When an F atom (in F3S; bonded to S; F-S 1.56 Å; one of 2 alike) of reacted SF4 (split into F3S (on O) and F (on Al)) on bare α-Al2O3(0001) (coverage 0.73 per nm²) is calculated with PBEsol ΔSCF on r2SCAN+rVV10 geometries (remark: not checked against measurements; other products may be lower; less sure, as electrons probably drifted into a level that the hole pulls down), the F 1s CLS relative to gas-phase SF4 (F bonded to S, averaged over 4 atoms) is -1.00 eV. When an F atom (in F6W; bonded to W, and to Zn of the surface; one of 3 alike) of reacted WF6 (split into F5W (on O and Zn) and F (on Zn)) on fluorinated wurtzite-phase ZnO(10-10) carrying 11.9 F/nm² (coverage 0.75 per nm²) is calculated with r2SCAN ΔSCF on r2SCAN+rVV10 geometries (remark: not checked against measurements; the surface is metastable, as it has a lower form; other products may be lower), the F 1s core-level shift (CLS) from the line of F bound to W in gas-phase WF6 is -1.31 eV, the F 1s BE shift, initial-state part (reference: F bonded to W in gas-phase WF6) is -0.08 eV and the core-hole screening part of the F 1s CLS relative to F bonded to W in an isolated WF6 molecule is -1.23 eV. When an F atom (in C5HF6O2; bonded to C, and to Hf of the surface) of reacted hexafluoroacetylacetone (enol) (split into C5HF6O2 (on Hf) and H (on O)) on clean m-HfO2(-111) (coverage 0.76 per nm²) is calculated with PBEsol ΔSCF on r2SCAN+rVV10 geometries (remark: not checked against measurements; other products may be lower), the F 1s binding energy shift with respect to F bonded to C in Hhfac vapor, average of 3 like atoms is -0.88 eV. When an F atom (bonded to Mo; 3.0 Å above the adsorbate-free surface's top heavy atom) of intact adsorbed MoF6 on bare CoSi2(111), ending in a Si-Co-Si trilayer (coverage 0.91 per nm²) is calculated with PBEsol ΔSCF on r2SCAN+rVV10 geometries (remark: not checked against measurements; partly dissociated, with a bond stretched by over 18%; at best metastable, as a reacted form is lower), the F 1s BE shift (after adding the work function of the surface without adsorbates, reference: F attached to Mo in MoF6 vapor) is -4.00 eV. When an F atom (in F4W; bonded to W, and to Co of the surface; one of 2 alike) of the adsorbed product of the step WF5* → WF4* + F* (earlier: WF6 dissociates at its bond to F) on pristine Co(0001) (coverage 1.19 per nm²) is calculated with r2SCAN ΔSCF on r2SCAN+rVV10 geometries (remark: not checked against measurements; the product may have lower forms), the F 1s BE shift (after adding the work function of the surface without adsorbates, reference: F attached to W in WF6 vapor) is -3.75 eV, the F 1s BE shift, initial-state part (adsorbate-free surface WF added, reference: F bonded to W in gas-phase WF6) is -0.81 eV and the F 1s BE shift due to final-state effects, referenced to F bound to W in WF6 vapor (WF of the adsorbate-free surface added to the BE) is -2.94 eV. When an F atom (bonded to Ti of the surface) of reacted CF (split into C (on Si and Ti) and F (on Ti)) on clean C54 TiSi2(001) surface (coverage 0.64 per nm²) is calculated with r2SCAN ΔSCF on r2SCAN+rVV10 geometries (remark: not checked against measurements; the thin slab distorts; the surface is metastable, as it has a lower form; other products may be lower), the F 1s BE shift (after adding the work function of the surface without adsorbates, reference: F attached to H in HF vapor) is -6.81 eV, the F 1s BE shift, initial-state part (adsorbate-free surface WF added, reference: F bonded to H in gas-phase HF) is -1.52 eV and the F 1s BE shift due to final-state effects, referenced to F bound to H in HF vapor (WF of the adsorbate-free surface added to the BE) is -5.29 eV. We ran RPBE ΔSCF on r2SCAN+rVV10 geometries on an F atom (in C4F5; bonded to C; F-C 1.39 Å; one of 3 alike) of reacted hexafluorobutadiene (split into F (on Ru) and C4F5 (on O and Ru)) on O(2×2)/Ru(0001) surface with hcp-site O at 1/4 ML coverage (coverage 0.99 per nm²) (remark: not checked against measurements; other products may be lower) and found that its core-level F 1s binding-energy shift (relative to F bonded to C in gaseous C4F6, a weighted mean over 6 such atoms, after adding the adsorbate-free surface's work function) is -3.61 eV. We ran PBEsol ΔSCF on r2SCAN geometries on the Vac_Ge-F_i associate in Ge (at the measured lattice, charge -3, atom: F with 1 Ge at 1.79 Å, part of the defect) (remark: such values missed their lab check, which had only other elements; one k-point can split like atoms by about 0.3 eV) and found that its F 1s core-level binding energy shift relative to interstitial F in charge state -1 is 1.42 eV. We ran PBEsol ΔSCF on r2SCAN+rVV10 geometries on an F atom (in C4F6; bonded to C; F-C 1.31 Å; one of 3 alike) of reacted hexafluorobutadiene (inserted into a surface Ge-Si bond) on Si0.5Ge0.5(100) surface with OH bound to the Si atom and H to the Ge atom of each dimer, on alternating sides of the row (coverage 0.82 per nm²) (remark: not checked against measurements; one random arrangement of the alloy; other products may be lower; less sure, as electrons probably drifted into a level that the hole pulls down) and found that its F 1s CLS relative to gas-phase C4F6 (F bonded to C, averaged over 6 atoms) is -1.42 eV. When an F atom (in F2S, which has no bond to the surface; bonded to S; one of 2 alike) of reacted SF4 (split into F2S (with no bond to the surface) and 2 × F (on Si)) on silicon (100) surface (2×1) whose dimers each carry one hydrogen atom and one OH group, with all the groups on the same side of the row (coverage 0.85 per nm²) is calculated with PBEsol ΔSCF on r2SCAN+rVV10 geometries (remark: not checked against measurements; the surface is metastable, as it has a lower form; other products may be lower; less sure, as electrons probably drifted into a level that the hole pulls down; a charge-transfer final state, so the main line may lie higher), the F 1s CLS relative to gas-phase SF4 (F bonded to S, averaged over 4 atoms) is -2.56 eV. We ran HSE06 ΔSCF on r2SCAN geometries on Ti on Zr's site next to interstitial F in monoclinic ZrO2 (P21/c) (charge -1, atom: F with 3 Zr at 2.22 to 2.34 Å and 6 O at 2.29 to 2.63 Å, part of the defect) (remark: such values missed their lab check, which had only other elements) and found that its F 1s core-level binding energy shift relative to substitutional F on the O site in charge state +1 is -1.86 eV. When an F atom (in F5W; bonded to W, and to Ga of the surface; F-W 2.06 Å, F-surface Ga 1.90 Å) of reacted WF6 (split into F5W (on Ga and O) and F (on Ga)) on pristine (010) facet of β-phase Ga2O3 (coverage 0.73 per nm²) is calculated with HSE06 ΔSCF on r2SCAN+rVV10 geometries (remark: not checked against measurements; the surface is metastable, as it has a lower form; other products may be lower), the F 1s core-level shift (CLS) from the line of F bound to W in gas-phase WF6 is -2.13 eV. We ran RPBE ΔSCF on r2SCAN+rVV10 geometries on an F atom (bonded to Ir of the surface; one of 3 alike) of reacted ClF3 (split into Cl (on Ir) and 3 × F (on Ir)) on (111) surface of iridium with 25% of its fcc hollows occupied by oxygen in a 2×2 superstructure (coverage 0.98 per nm²) (remark: not checked against measurements; other products may be lower) and found that its ΔE_B(F 1s) + Φ(adsorbate-free surface), relative to the average over 3 F bonded to Cl in gaseous ClF3 is -5.55 eV. We ran HSE06 ΔSCF on r2SCAN+rVV10 geometries on an F atom (bonded to 2 La of the surface) of reacted ClF3 (split into ClF (on La) and 2 × F (on La)) on bare hexagonal La2O3(0001) (coverage 0.83 per nm²) (remark: not checked against measurements; other products may be lower; a little less sure, as it converged slowly) and found that its F 1s CLS relative to gas-phase ClF3 (F bonded to Cl, averaged over 3 atoms) is -4.63 eV. When an F atom (bonded to 3 Y of the surface) of reacted MoF6 (split into F5Mo (on O and Y) and F (on Y)) on bare bixbyite Y2O3(111) (coverage 0.52 per nm²) is calculated with PBEsol ΔSCF on r2SCAN+rVV10 geometries (remark: not checked against measurements; other products may be lower), the F 1s core-level shift (CLS) from the line of F bound to Mo in gas-phase MoF6 is -4.38 eV. When F on O's site next to Sr on Hf's site in HfZrO4 (Pc) (polar orthorhombic phase, Hf and Zr in alternate (001) planes, charge -1, on the O site with 2 Hf at 2.04 to 2.13 Å and 1 Zr at 2.17 Å, atom: F with 1 Hf at 2.15 Å, 1 Zr at 2.15 Å, 1 Sr at 2.26 Å and 5 O at 2.35 to 2.77 Å, part of the defect) is calculated with r2SCAN ΔSCF (remark: such values missed their lab check, which had only other elements), the F 1s core-level binding energy shift relative to substitutional F on the O site in charge state +1 is -0.47 eV, the initial-state term of ΔE_B(F 1s) (reference: F on the O site, defect charge +1) is -0.61 eV and the final-state screening term in ΔE_B(F 1s) relative to F_O(q = +1) is 0.14 eV.